Computed values

compound & symmetry & case & theory & remark & E$_f$ [eV] \\
\hline
InLa$_7$ & Fm$\bar{3}$m, cubic & neutral In-on-La antisite (In$_{La}$) (next to 2 In and 10 La), lanthanum-rich, 32 atoms/cell & DFT-PBEsol & - & 0.74 \\
Cu$_6$Pd$_6$Ca & C2/m, monoclinic & neutral vacant Pd site (Va$_{Pd}$) (site 1 of 3), 26-atom supercell, referenced to the pure elements & SevenNet-l3i5 (machine-learned potential) & - & 1.03 \\
ZrRu2Sn & P4/mmm & neutral Ru-on-Sn antisite, 32-atom cell, from the pure elements & PET-OMat-S (machine-learned potential) & - & 1.91 \\
Ga$_5$InSr$_3$Ba$_2$ & P$\bar{6}$m2, hexagonal & neutral vacant Ba site (Va$_{Ba}$), 33-atom supercell, referenced to the pure elements & DFT-PBEsol & - & 1.40 \\
InAgAuCa & F$\bar{4}$3m, cubic & neutral vacant Ca site (Va$_{Ca}$), 32-atom supercell, referenced to the pure elements & optPBE-vdW & doubtful: it includes the strain energy of another functional's geometry & 1.11 \\
In$_4$Ag$_5$Au$_3$ & P3m1, trigonal & neutral vacant Ag site (Va$_{Ag}$) (next to 12 Ag), 48-atom supercell, referenced to the pure elements & r2SCAN+SOC & doubtful: it includes the strain energy of another functional's geometry & 0.98 \\
Ge$_6$SSe$_4$Te & P1, triclinic & neutral vacant Ge site (Va$_{Ge}$) (site 6 of 6), 24-atom supercell, referenced to the pure elements & PET-MAD-S 1.6 (machine-learned potential) & doubtful: this method may have relaxed the cell to another structure than the given one & -0.18 \\
TaScBa$_2$O$_6$ & P4/mmm, tetragonal & neutral O self-interstitial (O$_{i}$), 40-atom supercell, referenced to the pure elements & DFT-r2SCAN & - & 0.88 \\
LaMg$_5$Ba$_4$ & P4/mmm, tetragonal & neutral vacant Ba site (Va$_{Ba}$) (8-fold site), 40-atom supercell, referenced to the pure elements & PET-OMat-S (machine-learned potential) & - & 1.15 \\
In$_2$K$_3$Br$_5$ & I4/mmm, tetragonal & neutral vacant K site (Va$_{K}$) (site 1 of 2), 30-atom supercell, referenced to the pure elements & DFT-r2SCAN & - & 3.53 \\
Ba2CuGa3Al4 & P-4m2 & neutral Ga vacancy (5-fold site), 30-atom cell, from the pure elements & r2SCAN+rVV10 & - & 1.82 \\
SnNiRhLaSb & P4/nmm, tetragonal & neutral Rh-on-Sb antisite (Rh$_{Sb}$), 30-atom supercell, referenced to the pure elements & DFT-HSE06 & doubtful: it includes the strain energy of another functional's geometry & 3.14 \\
Al$_7$Ag$_5$ & Pm, monoclinic & neutral vacant Ag site (Va$_{Ag}$) (site 3 of 4), aluminum-rich, 24 atoms/cell & r2SCAN+SOC & doubtful: it includes the strain energy of another functional's geometry & 0.60 \\
Pd$_{12}$Sc$_3$Mg & P4/mmm, tetragonal & neutral vacant Pd site (Va$_{Pd}$) (site 2 of 5), 32-atom supercell, referenced to the pure elements & DFT-PBEsol & - & 1.69 \\
Cu$_4$Ti$_3$Si$_2$ & P$\bar{6}$2m, hexagonal & neutral Ti-on-Cu antisite (Ti$_{Cu}$) (9-fold site), 27-atom supercell, referenced to the pure elements & DFT-HSE06 & doubtful: it includes the strain energy of another functional's geometry & 1.88 \\
Ge15C & P1 & neutral F interstitial, 32-atom cell, C-rich & TPSS & doubtful: it includes the strain energy of another functional's geometry & -1.64 \\
Au$_3$InSbBi & P2$_1$/m, monoclinic & neutral vacant Sb site (Va$_{Sb}$), 24-atom supercell, referenced to the pure elements & DFT-r2SCAN & doubtful: it includes the strain energy of another functional's geometry & 0.22 \\
AuPt$_5$Mg$_2$ & Pbam, orthorhombic & neutral Au-on-Pt antisite (Au$_{Pt}$) (site 2 of 3), 32-atom supercell, referenced to the pure elements & PET-OMat-S (machine-learned potential) & - & 0.14 \\
SnPb$_3$Se$_3$Te & Amm2, orthorhombic & neutral vacant Te site (Va$_{Te}$), 32-atom supercell, referenced to the pure elements & MS2 & doubtful: it includes the strain energy of another functional's geometry & 2.33 \\
ordered AlP$_{0.8}$Sb$_{0.2}$ & Cm, monoclinic & neutral vacant Al site (Va$_{Al}$) (site 3 of 5), 50-atom supercell, referenced to the pure elements & DFT-PBEsol & - & 2.80 \\
MoCaSr$_2$N$_4$ & Pmn2$_1$, orthorhombic & neutral Ca-on-Sr antisite (Ca$_{Sr}$), 32-atom supercell, referenced to the pure elements & r2SCAN+D3(BJ)-ATM & - & -0.34 \\
ordered ZnS$_{0.25}$Se$_{0.75}$ & Cm, monoclinic & neutral S-on-Se antisite (S$_{Se}$) (site 2 of 3), 32-atom supercell, referenced to the pure elements & vdW-DF3-opt1 & doubtful: it includes the strain energy of another functional's geometry & -0.38 \\
Ti$_8$Sr$_7$BaO$_{24}$ & Pm$\bar{3}$m, cubic & neutral vacant O site (Va$_{O}$) (site 1 of 2), 40-atom supercell, referenced to the pure elements & DFT-r2SCAN & doubtful: the cells may be in different spin or electronic states, so their differences needn't come from the stated change & 5.85 \\
Ag$_3$RbTe$_2$ & P$\bar{3}$m1, trigonal & neutral H interstitial (H$_{i}$), 36-atom supercell, referenced to the pure elements & DFT-HSE06 & - & 1.50 \\